First-principles data

crystal & symmetry & case & theory & remark & result \\
\hline
stishovite (SiO2) & P4_2/mnm, tetragonal & substitutional Zn on the Si site, 1 in every 8 substituted & MS-PBEl & doubtful: it includes the strain energy of another functional's geometry & substitutional energy 8.02 eV \\
Ti-Co compound TiCo & Pm-3m, cubic & - & PBEsol+DMFT & - & largest persistent d-electron local moment in the paramagnet 0.423 μ_B; maximum instantaneous local moment of a d shell 1.626 μ_B \\